DFT results

PBEsol+D3(BJ) gives MgZnS2 (Pmc21) (remark: doubtful: it includes the strain energy of another functional's geometry) a total energy with respect to the R3m structure of -8.82 meV atom⁻¹. optB88-vdW predicts that monoclinic SrCO3 (strontium carbonate) (C2/m, No. 12) (remark: doubtful: it includes the strain energy of another functional's geometry) has a total energy with respect to the R3m structure of 15.32 meV atom⁻¹. LDA predicts that r-boron monosulfide (R-3m, No. 166) has a total energy with respect to the R3m structure of -4.93 meV atom⁻¹. PBEsol predicts that zinc-blende magnesium telluride has a total energy with respect to the R3m structure of 0.72 meV atom⁻¹. r²SCAN gives zinc-blende germanium carbide a total energy with respect to the R3m structure of -0.72 meV atom⁻¹. BLYP predicts that hexagonal V2GaC (P63/mmc, No. 194) (remark: doubtful: it includes the strain energy of another functional's geometry) has a total energy with respect to the R3m structure of -17.94 meV atom⁻¹. AM05 predicts that tetragonal ordered Ga0.5Al0.5P (P-4m2, No. 115) has a total energy with respect to the R3m structure of 1.21 meV atom⁻¹.